DFT results

optPBE-vdW gives C8H4N2S2 [P21/c] a calculated energy gap of 2.96 eV. DD-r²SCANH predicts that ordered GeSe0.75Te0.25 [Pm] (uniaxial strain ε = -0.8% along [010]) has a calculated energy gap of 0.99 eV. r²SCAN-L predicts that PdNi2B [Cmcm] ((001)-plane biaxial strain: +1%) has a calculated energy gap of 0.00 eV. HSE06 hybrid DFT predicts that TaMnSe5 [P21/m] (non-spin-polarized) has a calculated energy gap of 0.00 eV. optB86b-vdW predicts that Ge2SnSSe2 [C2] (56% unlike-species pairs, C2 ordering) (remark: doubtful: the gap is so narrow that the bands may be crossed or inverted) has a calculated energy gap of 0.03 eV. HSE06 hybrid DFT gives Ga5N4As [R3m] a calculated energy gap of 0.00 eV. evGW0@r²SCAN predicts that Sn4Se3SC4N4F4 [Pm] ((001)-plane biaxial strain: -0.75%) has a calculated energy gap of 4.24 eV. r2SCAN meta-GGA predicts that Ni3AuIn5Sn3 [Cm] has a calculated energy gap of 0.00 eV. HSE06 hybrid DFT predicts that Hg7S3Te4 [R3m] has a calculated energy gap of 0.00 eV. HSE12 predicts that Li2MgI4 [Cmmm] has a calculated energy gap of 4.70 eV. HSE06 hybrid DFT predicts that SrMg2NiF8 [P2/m] (UUD spin structure) has a calculated energy gap of 6.43 eV. HSE06 hybrid DFT gives BaLaN [P4/nmm] a calculated energy gap of 0.00 eV. GLLB-SC predicts that SbAs5S3Se6 [Cm] (uniaxial strain ε = -3% along [100]) has a calculated energy gap of 0.95 eV. r2SCAN meta-GGA predicts that Ru3Pt2NiAl2 [P4/mmm] (strained +5.4% in shear between [001] and [110]) has a calculated energy gap of 0.00 eV. HSE06 hybrid DFT gives Ba3Ga2O6 [R-3c] a calculated energy gap of 4.28 eV. r2SCAN meta-GGA predicts that Zr3PtPdNiCd3 [P-62m] (same cell size and shape as Zr3PtPdNiAl3) has a calculated energy gap of 0.00 eV.